DFT results

r2SCAN predicts that SrTiN2 [No. 129] has a formation energy per atom of -1.61 eV atom⁻¹.
HSE06 predicts that GeSi3O5 [Cmc21] has a formation energy per atom of -1.40 eV atom⁻¹.
Experiment gives Y2S3 (P21/m) a formation enthalpy of -1180 kJ/mol (298 K). r2SCAN gives Y2S3 [No. 70] a formation energy per atom of -2.39 eV atom⁻¹.
r2SCAN predicts that Y3AlO6 [Cmc21] has a formation energy per atom of -3.74 eV atom⁻¹.
r2SCAN predicts that Mg8Al15RuO32 [No. 166] has a formation energy per atom of -3.14 eV atom⁻¹.
r2SCAN+rVV10 gives AgSn2As3 [No. 9] a formation energy per atom of -0.03 eV atom⁻¹.
r2SCAN gives Mg6AgIn3 [No. 11] a formation energy per atom of -0.11 eV atom⁻¹.
r2SCAN gives Hf6ON2 [No. 162] a formation energy per atom of -1.52 eV atom⁻¹.
r2SCAN+rVV10 gives zircon-type YAsO4 a formation energy per atom of -2.66 eV atom⁻¹.
r2SCAN+U+rVV10 predicts that NiTeO3 [No. 62] has a formation energy per atom of -1.19 eV atom⁻¹.
r2SCAN predicts that Sm8HfPd7Sb16 [No. 119] has a formation energy per atom of -0.92 eV atom⁻¹.
r2SCAN predicts that ordered Hf2.5Zr1.5N [No. 12] has a formation energy per atom of -0.84 eV atom⁻¹.
r2SCAN+rVV10 gives BiSc6Se5 [No. 12] a formation energy per atom of -1.65 eV atom⁻¹.
HSE06+D3 predicts that BiB31N32 [No. 44] has a formation energy per atom of -1.12 eV atom⁻¹.
r2SCAN+rVV10 gives Y2Hf2N3 [R-3m] a formation energy per atom of -1.66 eV atom⁻¹.
r2SCAN predicts that Zr2TiRh3 [No. 123] has a formation energy per atom of -0.79 eV atom⁻¹.
r2SCAN+rVV10 predicts that CaAl2Br8 [C2/m] has a formation energy per atom of -1.54 eV atom⁻¹.
HSEsol predicts that Ba15MnSn8Te24 [P1] has a formation energy per atom of -1.33 eV atom⁻¹.
r2SCAN predicts that BaP3 [No. 12] has a formation energy per atom of -0.84 eV atom⁻¹.
r2SCAN predicts that LaPd3Se4 [No. 223] has a formation energy per atom of -0.99 eV atom⁻¹.
r2SCAN+rVV10 predicts that Cu2CdSnSe2S2 [No. 5] has a formation energy per atom of -0.48 eV atom⁻¹.
r2SCAN predicts that Mn3Zn11 [No. 71] has a formation energy per atom of -0.03 eV atom⁻¹.
r2SCAN predicts that MnCu4Sn [F-43m] has a formation energy per atom of -0.04 eV atom⁻¹.
r2SCAN predicts that Ca8TiNb6MoO24(O2)4 [P1] (no spin) has a formation energy per atom of -2.82 eV atom⁻¹.